{"compound": "hydroxylated (101) surface of α-cristobalite SiO2, 4.9 OH nm⁻², all single silanols", "system": "reaction O-W(NtBu)2(NMe2)* + OH → O-W(NtBu)2(OH)* + NMe2 (ligand's substitution by a radical; following O-H* + W(NtBu)2(NMe2)2 → O-W(NtBu)2(NMe2)* + HNMe2; the grafted W is bonded to one O of the surface), in-plane supercell area 1.63 nm²", "method": "r2SCAN+rVV10", "remark": "the surface has already gained unpaired spins", "ΔZPE‡ (transition state minus adsorbed state) [eV]": -0.07, "zero-point energy correction to the adsorption energy before reaction [eV]": 0.13}
{"compound": "(0001) surface of β-Si3N4 terminated by Cl (6.0 nm⁻²) and NH (6.0 nm⁻²)", "system": "etch step (*N)SiCl3 + HF(g) → *NH + SiCl3F(g) (HF breaking the last Si-N back bond; once the site has reacted with 2 HCl), A_cell = 1.50 nm²", "method": "r2SCAN+rVV10", "remark": "includes the strain of a crowded layer", "ΔZPE‡ (relative to the adsorbed state) [eV]": -0.06, "zero-point energy correction to the TS energy with respect to the isolated reactants [eV]": 0.00, "ZPE correction to the reactant adsorption energy [eV]": 0.06, "ΔE_ZPE (separated reactants → separated products) [eV]": 0.10}
{"compound": "hydrogen-passivated (2×1) reconstruction of the germanium (001) surface, outside the reaction site", "system": "reaction PH2* + H* → PH* + H2(g) (elimination from an adsorbed fragment; the group's H leaves with the other site's H) at the two atoms of one dimer (Ge-PH2 and Ge-H), in-plane supercell area 2.56 nm²", "method": "r2SCAN+rVV10", "zero-point correction to the activation barrier [eV]": -0.12}
{"compound": "silicon (100)-(2×1) with a single chlorine on each dimer atom", "system": "etch step Cl(g) → Cl (on its neighbour Si), with the surface's C-Si (the named bond) parted (the first reaction of Cl• near the C-Si dimer bond of (*Si)2(*SiCl)CCl; C in place of the reacting Si atom), 1.18 nm² slab cell", "method": "r2SCAN+rVV10", "remark": "the etchant has already bound at the start; the saddle may be that of another motion", "zero-point correction to the activation barrier (from an intermediate) [eV]": -0.03}